gaseous LaCl3(PH3)⁺, doublet, cation of: trichloro(phosphine)lanthanum by ωB97X-D3(BJ) => lanthanum–chlorine distance (centre to ligand) 2.589 angstrom, d(La–P) 3.161 angstrom, narrowest Cl–La–Cl angle 96 °, max. bond angle Cl-La-Cl 97 °, min ∠Cl-La-P 59 °, ∠(Cl–La–P)_max 60 °
gaseous LaCl2(NHMe)⁻, doublet, anion of: dichloro(methylamido)lanthanum by ωB97X-D3(BJ) => lanthanum–chlorine distance (centre to ligand) 2.690 angstrom, d(La–N) 2.300 angstrom, angle Cl-La-Cl 118 °, min ∠Cl-La-N 108 °, ∠(Cl–La–N)_max 110 °
gaseous LaCl by PBE0-D3(BJ) (remark: a ground state's spin is unsure) => La-Cl bond length (central atom to ligand) 2.512 angstrom, partial charge on the central La from IAO population analysis 0.31 e, central-atom La charge from Bader charge analysis 0.70 e
gaseous LaCl2⁻, singlet, anion of: lanthanum dichloride by ωB97X-D3(BJ) => lanthanum–chlorine distance (centre to ligand) 2.641 angstrom, angle Cl-La-Cl 127 °
gaseous LaCl3(AsH3)⁺, doublet, cation of: (arsine)trichlorolanthanum by ωB97X-D3(BJ) => lanthanum–chlorine distance (centre to ligand) 2.582 angstrom, d(La–As) 3.246 angstrom, min ∠As-La-Cl 60 °, ∠(As–La–Cl)_max 61 °, narrowest Cl–La–Cl angle 97 °, max. bond angle Cl-La-Cl 98 °
gaseous LaCl⁺, doublet, cation of: lanthanum monochloride by ωB97X-D3(BJ) => d(La–Cl) 2.486 angstrom
gaseous LaCl3(NMe3) by PBE0-D3(BJ) => La-Cl bond length (central atom to ligand) 2.616 angstrom, La-N bond length (central atom to ligand) 2.572 angstrom, partial charge on the central La from IAO population analysis 1.12 e, central-atom La charge from Bader charge analysis 2.10 e